Computed values

[OFR2] NbMoCuAl₃ (#186) (remark: doubtful: it includes the strain energy of another functional's geometry): E_mix (ref. Nb₂CuAl₃ and Mo₂CuAl₃, both P63/mmc) = -17.25 meV/atom